r2SCAN meta-GGA predicts that Cs2TaF7 (C2/c) has an energy separation between the two highest valence bands of 0.00 eV.
r2SCAN+rVV10 gives RbMgZnBr₅ (C2/c) an energy separation between the two highest valence bands of 0.00 eV.
r2SCAN meta-GGA gives Sr2Cu2ZnO2Se2 (I4/mmm) an energy separation between the two highest valence bands of 0.00 eV.
r2SCAN+rVV10 gives SF6 (C2/m) an energy separation between the two highest valence bands of 0.00 eV.
r2SCAN meta-GGA gives CsBiMo2O8 (P-3) an energy separation between the two highest valence bands of 0.54 eV.
r2SCAN+rVV10 gives Na₂GeSe₃ (P2₁/c) an energy separation between the two highest valence bands of 0.09 eV.
r2SCAN+rVV10 predicts that C17H13Cl2NO4 (P-1) has an energy separation between the two highest valence bands of 0.01 eV.
r2SCAN meta-GGA predicts that KCu₂NbS₄ (Ama2) has an energy separation between the two highest valence bands of 0.00 eV.
r2SCAN meta-GGA predicts that RbPrBeF6 (P21/m) has an energy separation between the two highest valence bands of 0.00 eV.
r2SCAN+rVV10 gives Sr₄CaS₅ (I4/mmm) an energy separation between the two highest valence bands of 0.00 eV.
r2SCAN meta-GGA gives Rb₃Ca₂H₇ (I4/mmm) an energy separation between the two highest valence bands of 0.00 eV.
r2SCAN meta-GGA predicts that Ca₂HoTaO₆ (P2₁/c) has an energy separation between the two highest valence bands of 0.00 eV.
r2SCAN+rVV10 predicts that Ag₃SbSe₂S₂ (C2) has an energy separation between the two highest valence bands of 0.15 eV.
r2SCAN+rVV10 gives CaAl2Si2-type BaMg2As2 (P-3m1) an energy separation between the two highest valence bands of 0.00 eV.
r2SCAN meta-GGA predicts that LaY₃S₆ (P2₁/m) has an energy separation between the two highest valence bands of 0.37 eV.
r2SCAN meta-GGA gives Mg₂InVN₄ (Pmn2₁) an energy separation between the two highest valence bands of 0.24 eV.
r2SCAN meta-GGA predicts that LiCuSnS3 (P21/m) has an energy separation between the two highest valence bands of 0.25 eV.
r2SCAN+rVV10 gives BaSrMgS3 (Pnma) an energy separation between the two highest valence bands of 0.02 eV.
r2SCAN meta-GGA predicts that Cu₂BeBr₄ (I-42m) has an energy separation between the two highest valence bands of 0.00 eV.
r2SCAN meta-GGA predicts that KZnScF₆ (Imma) has an energy separation between the two highest valence bands of 0.63 eV.
r2SCAN+rVV10 gives C₁₀H₁₆Cl₂N₄ (C2/c) an energy separation between the two highest valence bands of 0.00 eV.
r2SCAN meta-GGA predicts that Rb₃Nd₂SmO₆ (C2/m) has an energy separation between the two highest valence bands of 0.00 eV.
r2SCAN+rVV10 gives Li₂Pb₂WO₆ (P-3) an energy separation between the two highest valence bands of 0.77 eV.
r2SCAN meta-GGA gives Cu₂MgSe₂ (Pnnm) an energy separation between the two highest valence bands of 0.00 eV.
r2SCAN meta-GGA gives SmMoO4Br (P-1) an energy separation between the two highest valence bands of 0.60 eV.
r2SCAN meta-GGA predicts that YScO3 (Imma) has an energy separation between the two highest valence bands of 0.48 eV.
r2SCAN+rVV10 gives RbAgZrTe₂S (P2₁/m) an energy separation between the two highest valence bands of 0.66 eV.
r2SCAN+rVV10 gives NaCaHoBr₆ (P-31c) an energy separation between the two highest valence bands of 0.05 eV.
r2SCAN+rVV10 predicts that Sr₃CaTe₄ (Cmmm) has an energy separation between the two highest valence bands of 0.00 eV.
r2SCAN meta-GGA gives Ag3Bi3ZrS8 (R-3m) an energy separation between the two highest valence bands of 0.20 eV.
r2SCAN+rVV10 gives Rb2TiCl4F2 (C2/m) an energy separation between the two highest valence bands of 0.30 eV.
r2SCAN meta-GGA predicts that Fr₂TlScF₆ (Fm-3m) has an energy separation between the two highest valence bands of 1.63 eV.